crystal  space group  system  functional  remark  result
tetragonal Hg2AuAlTe4  I-42m  -  r2SCAN+rVV10  -  atomic volume 32 Å³/atom
CuB6Se2  C2/c  -  r2SCAN meta-GGA  -  net spin moment 0.0 μB per atom
Cs2LiTaO4  Fddd  (021) surface  r2SCAN meta-GGA  perhaps lowered by a distortion  γ_surf 0.2 J m⁻²
orthorhombic Ca2LaNdO4  Imma  -  r2SCAN meta-GGA  -  mass density 5.86 g/cm^3; energy relative to competing phases 95 meV/atom; DOS at the Fermi level 0.27 per eV per atom
Sr7Mn4O15  I4/mmm  -  r2SCAN+U  -  shear modulus G 92 GPa; Young's modulus 227 GPa
Ca8MnGe  P4/nmm  -  r2SCAN meta-GGA  -  atomic volume 37 Å³/atom
tetragonal ordered Cd0.75Zn0.25S  I-42m  -  r2SCAN+rVV10  -  net spin moment 0.0 μB per atom
orthorhombic Li2PdH3  Immm  spin-orbit: if heavy  r2SCAN with the coupling to phonons  -  γ (r2SCAN, with SOC correction if any) 3.04 mJ/(mol K²)
Cu2ZnGeTeS3  Cm  -  HSE06 hybrid DFT  -  net spin moment 0.0 μB per atom
tetragonal ScHf2N3  I4/mmm  spin-orbit: if heavy  the Boltzmann equation for a metal (r2SCAN, scaled by Ziman's formula, with PBEsol's spin-orbit correction)  -  resistivity due to phonon scattering at 77 K, calculated with Ziman's formula 1.22 uOhm cm
monoclinic Cs2TlP7(10-1)  Cc  -  r2SCAN+rVV10  -  γ_surf 0.2 J m⁻²
orthorhombic B2O3  Pbca  temperature: 300, bands: hse06, carriers: electrons, doping: 19  strained cells' stresses (r2SCAN)  -  input longitudinal modulus for the AMSET calculation 483 GPa